{"formula": "Si3N4", "sg": "P31c", "case": "α-Si3N4-type structure, in tension along [2-1-10], other stresses relaxed", "xc": "r²SCAN", "Young's modulus E in the linear elastic regime [GPa]": 369}
{"formula": "AlP", "sg": "F-43m", "case": "in tension along [111], other stresses relaxed", "xc": "r²SCAN", "Young's modulus E in the linear elastic regime [GPa]": 162}